First-principles data

crystal; space group; functional; result
HoBiBr6; C2, No. 5; r²SCAN+rVV10 shifted to the HSE06 gap; "index of refraction at 589 nm for light polarized perpendicular to the ab-plane 2.12; RI at 589 nm (along a) 2.18; refractive index at 589 nm for light polarized along b 2.19"
Rb3KZn2Sn2; Pm, No. 6; DFT (r2SCAN); "occupation n_4p per Rb atom 6.0; occupied Rb 4p band center relative to the valence band maximum -12.63 eV; occupation n_3p per K atom 6.0; occupied K 3p band center relative to the valence band maximum -15.45 eV; occupation n_3d per Zn atom 10; occupied Zn 3d band center relative to the valence band maximum -7.14 eV"
Tl2HfI2Cl4; C2/m, No. 12; r²SCAN+rVV10 shifted to the HSE06 gap; "lowest photon energy with direct absorption coefficient α_dir ≥ 1 μm⁻¹ 3.88 eV; calculated offset of the absorption onset above the band gap 0.14 eV; lowest photon energy with direct absorption coefficient α_dir ≥ 10 μm⁻¹ 3.99 eV; 589 nm absorption coefficient due to k-conserving transitions 0.00 per μm; ideal solar cell efficiency for a 0.5 μm thick absorber with direct absorption only 0.1 %"
VSbTe4; C2/m, No. 12; r²SCAN+rVV10; "saturation magnetisation μ_0M_s 0.096 T; DOS spin polarization at E_F -12 %"